gaseous Al(CH3CH(CH2)CH3)2(hfac), hfac: hexafluoroacetylacetonate by PBE0-D3(BJ) => r(Al–C) between the central atom and the ligand 1.957 Å, shortest Al-O distance from centre to ligand 1.875 Å, largest central-atom-to-ligand Al-O bond distance 1.882 Å, IAO charge on the central Al 1.16 e, q(Al) from Bader analysis, central atom 2.40 e
thermal ALD of CoAl on Al/Co-terminated CoAl(110) from Co(EtCp)2, then AlI3, then H2, doses: 10 Pa for 2 s then 100 Pa for 10 s then 100 Pa for 10 s, with 5 s purges by a mean-field microkinetic model on optB88-vdW//rev-vdW-DF2 (worse than guessing on published processes) (remark: this model missed its lab check; the model has no sink for the precursor's carbon, so any that stays limits growth; no growth of CoAl; that may be false, as this functional puts deposition too far uphill) => net per-cycle Al growth at 200 °C 0.00 atoms/nm², net per-cycle Co growth at 200 °C 0.00 atoms/nm², net per-cycle Al growth at 300 °C 0.00 atoms/nm², net per-cycle Co growth at 300 °C 0.00 atoms/nm²